Calculated properties

* amorphous InGaZnO₄ quenched at 3 K/ps, Ga atom (with a share of the trapped electrons; neighbours O at 1.84, 1.86 and 1.92 Å; nearest metal In at 2.63 Å; 1.71 Å from the defect) at an O vacancy holding one H (charge -1; as H on metal; the missing O was bonded to 2 In, 1 Ga and 1 Zn; nearest metals Zn at 1.7 Å, Ga at 1.7 Å, In at 2.0 Å, In at 2.3 Å and Zn at 3.2 Å): LAK on r2SCAN geometries (remark: such values missed their lab check; a learned potential made the glass; it may ionize in a larger cell; metals trap two of the electrons, and in HSE06 such forms are almost never as stable as charge +1) quadrupole coupling C_Q of ⁷¹Ga 14.6 MHz, field-gradient asymmetry η 0.48